Computed values

DFT-r2SCAN run on amorphous Co74B14Si7Ti5 (remark: a learned potential made the glass; this method failed its lab check) finished: vibrational thermal conductivity at 300 K = 0.89 W/(m K)
DFT-r2SCAN run on a-Ni0.5W0.33B0.17 (remark: a learned potential made the glass) finished: harmonic heat capacity (100 K) = 0.140 J/(g K), harmonic heat capacity (150 K) = 0.185 J/(g K), harmonic heat capacity (200 K) = 0.211 J/(g K), harmonic heat capacity (250 K) = 0.228 J/(g K), harmonic heat capacity (300 K) = 0.238 J/(g K), harmonic heat capacity (400 K) = 0.251 J/(g K)
r2SCAN+rVV10 run on amorphous Zr31Ti28Al26Hf15 oxide (remark: a learned potential made the glass) finished: density = 5.20 g/cm³
r2SCAN+rVV10 run on melt-quenched amorphous aluminum hafnium lanthanum oxynitride (Al0.67Hf0.17La0.16O0.76N0.55) (remark: a learned potential made the glass) finished: harmonic heat capacity (500 K) = 0.546 J/(g K), harmonic heat capacity (600 K) = 0.570 J/(g K)
r2SCAN+rVV10 run on melt-quenched amorphous Al0.92Si0.08O1.54 (remark: a learned potential made the glass) finished: mean Born charge (Al) = 2.80 e, mean Born charge (O) = -1.84 e, mean Born charge (Si) = 3.18 e
DFT-HSE06 run on amorphous Na2Si2O5 (remark: a learned potential made the glass) finished: computed gap with tail states = 5.22 eV
r2SCAN with HSE06's shift run on melt-quenched amorphous hafnium strontium silicon oxynitride (Hf0.8Sr0.11Si0.09O1.446N0.296) (remark: a learned potential made the glass) finished: computed Tauc gap = 4.182 eV, refractive index at 633 nm = 2.094
r2SCAN with HSE06's shift run on melt-quenched amorphous hafnium lanthanum aluminum lutetium oxynitride (Hf0.36La0.27Al0.2Lu0.17O1.417N0.175) (remark: a learned potential made the glass) finished: computed Tauc gap = 4.127 eV, refractive index at 633 nm = 2.055
r2SCAN with HSE06's shift run on amorphous Si20S80 (remark: a learned potential made the glass) finished: refractive index at 1550 nm = 1.900
r2SCAN+rVV10 run on melt-quenched amorphous silicon aluminum oxynitride (Si0.73Al0.27O1.333N0.354) (remark: a learned potential made the glass; this method failed its lab check; its conductivities tend to be low) finished: Allen-Feldman thermal conductivity (600 K) = 1.29 W/(m K)
DFT-HSE06 run on melt-quenched amorphous O-La-Hf (18.2 at.% La and 18.2 at.% Hf, balance O), Ce_Hf center, site average (remark: this method failed its lab check; a learned potential made the glass) finished: transition level above valence band (+1/0) = 0.80 eV, transition level below conduction band (+1/0) = 4.54 eV, transition level above valence band (0/-1) = 3.24 eV, transition level below conduction band (0/-1) = 2.09 eV
DFT-r2SCAN run on melt-quenched amorphous Ta0.59La0.41O2.09 (remark: a learned potential made the glass) finished: static dielectric constant = 19.880
DFT-r2SCAN run on a-Fe0.45Al0.2Co0.2B0.15 (remark: a learned potential made the glass) finished: harmonic heat capacity (500 K) = 0.535 J/(g K), harmonic heat capacity (600 K) = 0.544 J/(g K)
r2SCAN+rVV10 run on amorphous Sb38Se38Te24 (remark: a learned potential made the glass) finished: density = 5.467 g/cm³, Young's modulus = 19.754 GPa, mean bond length = 2.736 Å, formation energy = -0.115 eV/atom
r2SCAN+rVV10 run on melt-quenched amorphous Ti0.65Bi0.2Pb0.15O1.75 (remark: a learned potential made the glass) finished: density = 5.85 g/cm³
r2SCAN+rVV10 run on melt-quenched amorphous Si0.4Hf0.32Ta0.28O2.14 (remark: a learned potential made the glass) finished: density = 5.830 g/cm³, Young's modulus = 86.342 GPa, mean coordination of the cations = 5.032, mean bond length = 1.891 Å, formation energy = -3.183 eV/atom
r2SCAN+rVV10 run on melt-quenched amorphous Al0.39Si0.35Ba0.26O1.55 (remark: a learned potential made the glass) finished: harmonic heat capacity (100 K) = 0.222 J/(g K), harmonic heat capacity (150 K) = 0.322 J/(g K), harmonic heat capacity (200 K) = 0.404 J/(g K), harmonic heat capacity (250 K) = 0.471 J/(g K), harmonic heat capacity (300 K) = 0.525 J/(g K), harmonic heat capacity (400 K) = 0.604 J/(g K)
r2SCAN+rVV10 run on amorphous Ge29Ga28Te26Se17 (remark: a learned potential made the glass) finished: density = 5.19 g/cm³
DFT-r2SCAN run on amorphous W50B40Ir10 (remark: a learned potential made the glass) finished: harmonic heat capacity (500 K) = 0.197 J/(g K), harmonic heat capacity (600 K) = 0.202 J/(g K)
r2SCAN+rVV10 run on amorphous Si65Mg35 oxynitride with 17% N (remark: a learned potential made the glass) finished: density = 2.805 g/cm³, Young's modulus = 115.357 GPa, mean coordination of the cations = 4.245, mean bond length = 1.808 Å, formation energy = -2.629 eV/atom
r2SCAN+rVV10 run on melt-quenched amorphous La0.39Al0.31Hf0.3O1.65 (remark: a learned potential made the glass) finished: density = 6.474 g/cm³, Young's modulus = 111.989 GPa, mean coordination of the cations = 5.960, mean bond length = 2.217 Å, formation energy = -3.612 eV/atom
r2SCAN+rVV10 run on melt-quenched amorphous Ti0.62Pb0.38O1.62 (remark: a learned potential made the glass; this method failed its lab check; its conductivities tend to be low) finished: Allen-Feldman thermal conductivity at 300 K = 0.671 W/(m K), thermal diffusivity at 300 K = 0.301 mm²/s
a learned potential run on melt-quenched amorphous Se0.48Ge0.39Si0.13 finished: density = 4.206 g/cm³, number density = 36.245 atoms/nm³, mean coordination = 3.045
r2SCAN+rVV10 run on melt-quenched amorphous Ge0.32Se0.29Te0.28Sn0.11 (remark: a learned potential made the glass) finished: density = 5.25 g/cm³
r2SCAN+rVV10 run on melt-quenched amorphous Zn0.58Sn0.31Mg0.11O1.31 (remark: a learned potential made the glass; this method failed its lab check; its conductivities tend to be low) finished: Allen-Feldman thermal conductivity (600 K) = 0.922 W/(m K)
r2SCAN+rVV10 run on melt-quenched amorphous Al0.73Mg0.27O1.36 (remark: a learned potential made the glass) finished: mean Born charge (Al) = 2.64 e, mean Born charge (Mg) = 2.01 e, mean Born charge (O) = -1.81 e
r2SCAN+rVV10 run on melt-quenched amorphous Te0.61Ge0.18Sb0.11Si0.1 (remark: a learned potential made the glass) finished: density = 5.255 g/cm³, Young's modulus = 21.254 GPa, mean coordination = 2.750, mean bond length = 2.701 Å, formation energy = 0.021 eV/atom
r2SCAN+rVV10 run on melt-quenched amorphous Nb0.37La0.36Hf0.27O2 (remark: a learned potential made the glass) finished: mean Born charge (Hf) = 5.02 e, mean Born charge (La) = 4.38 e, mean Born charge (Nb) = 5.63 e, mean Born charge (O) = -2.50 e
r2SCAN+rVV10 run on melt-quenched amorphous silicon-nitrogen-hydrogen (34 at.% Si, 28 at.% N and 38 at.% H, density 1.779 g/cm³) (remark: a learned potential made the glass) finished: Cahill-Pohl minimum thermal conductivity at 300 K = 1.1 W/(m K), Cahill-Pohl minimum thermal conductivity at high temperature = 1.2 W/(m K), longitudinal speed of sound = 5.68 km/s, transverse speed of sound = 3.31 km/s
DFT-r2SCAN run on a-Co0.6Hf0.19Nb0.16Si0.05 (remark: a learned potential made the glass) finished: density = 10.3 g/cm³
DFT-HSE06 run on melt-quenched amorphous O-La-Si (18.2 at.% La and 18.2 at.% Si, balance O), Si_O center (remark: this method missed its lab check; a learned potential made the glass) finished: standard deviation over sites of the vertical level above valence band (charge +1 to +2) = 0.67 eV, standard deviation over sites of the vertical level above valence band (charge +1 to 0) = 0.40 eV, standard deviation over sites of the vertical level above valence band (charge 0 to +1) = 0.17 eV, standard deviation over sites of the vertical level above valence band (charge -1 to 0) = 0.59 eV, standard deviation over sites of the vertical level above valence band (charge -1 to -2) = 0.42 eV, standard deviation over sites of the vertical level above valence band (charge -2 to -1) = 0.47 eV
DFT-r2SCAN run on amorphous Si77Y23 oxynitride with 52% N (remark: a learned potential made the glass) finished: static dielectric constant = 9.681